We ran r2SCAN+U on PbVTeO6 in P-31c and found that its bulk modulus is 105 GPa.
When PdSe2O5 in C2/c is calculated with derived from HSE06, and from the study of doping limits (r2SCAN+rVV10, against HSE06's band edges), the Fermi energy range ΔEF between the two doping limits is 2.75 eV.